First-principles data

Co2Pd2GaSb [P-6m2] was studied in PBEsol+DMFT, where its largest lasting moment of a d shell in the paramagnet equals 0.467 μB, its largest instantaneous moment of a d shell equals 1.464 μB and its mass enhancement of the quasiparticles equals 1.614.